r2SCAN meta-GGA gives tetragonal Mn3FeAl4 (space group I4/mmm, tetragonal) a bulk modulus B of 104 GPa.